Task: estimate the MS-B86bl result for orthorhombic Ta4TiNb4 (space group No. 69).
Answer: D(E) averaged from about 0.4 eV below to about 0.4 eV above E_F 1.442 states/eV per atom

Task: estimate the GGA-PBEsol result for orthorhombic La4NiGa3 (space group No. 25).
Answer: D(E) averaged from about 0.4 eV below to about 0.4 eV above E_F 1.014 states/eV per atom

Q: What does DFT-LDA give for hexagonal Pd5AgSn3 (space group No. 193)?
A: The D(E) averaged from about 0.4 eV below to about 0.4 eV above E_F is 0.356 states/eV per atom.

Task: estimate the HSE06 hybrid DFT result for rhombohedral CuGePS (space group No. 160).
Answer: D(E) averaged from about 0.4 eV below to about 0.4 eV above E_F 0.014 states/eV per atom

Q: What does HSE06 hybrid DFT give for neutral V_{Ni} in cubic ZrNi4Ga (space group No. 216) (24-atom simulation cell)?
A: The D(E) averaged from about 0.4 eV below to about 0.4 eV above E_F is 0.485 states/eV per atom.

Q: What does GGA-PBEsol give for Al substituting for Sn in In2SnBi2 (space group C2/m) (12.5% Al) (remark: doubtful)?
A: The D(E) averaged from about 0.4 eV below to about 0.4 eV above E_F is 0.402 states/eV per atom.

Task: estimate the HISS result for neutral Ir_{Pt} (next to 2 Ir and 10 Pt) in cubic IrPt7 (space group No. 225) (32-atom simulation cell).
Answer: D(E) averaged from about 0.4 eV below to about 0.4 eV above E_F 1.060 states/eV per atom

Q: What does r2SCAN meta-GGA give for Zr_{Au} in A15 Ti3Au (12.5% Zr substitution)?
A: The D(E) averaged from about 0.4 eV below to about 0.4 eV above E_F is 1.147 states/eV per atom.

Task: estimate the r2SCAN meta-GGA result for Ti_{V} in tetragonal V2Ru3 (space group No. 139) (site fraction 1/10).
Answer: D(E) averaged from about 0.4 eV below to about 0.4 eV above E_F 0.765 states/eV per atom

Q: What does GGA-PBEsol give for neutral Ag_{P} in triclinic RhAgP2O8 (space group No. 2) (36-atom simulation cell) (remark: doubtful: it relaxed to a cell whose proportions differ from the given one's by over 8%)?
A: The D(E) averaged from about 0.4 eV below to about 0.4 eV above E_F is 0.411 states/eV per atom, the spin polarization near the Fermi level is 0.74 %, the net spin magnetization integrated over the cell is 1.505 Bohr magnetons and the largest atomic spin magnetic moment is 0.397 Bohr magnetons.

Q: What does r2SCAN+SOC give for monoclinic Ru3Pd4 (space group No. 12)?
A: The D(E) averaged from about 0.4 eV below to about 0.4 eV above E_F is 1.177 states/eV per atom.

Q: What does r2SCAN meta-GGA give for Ga substituting for In in Pt8In2P (space group Cmmm) (1 in 6)?
A: The D(E) averaged from about 0.4 eV below to about 0.4 eV above E_F is 0.437 states/eV per atom.